Computed values

* Be₂SnGeP₄ (space group No. 82): DFT (PBEsol) energy of formation -0.25 eV/atom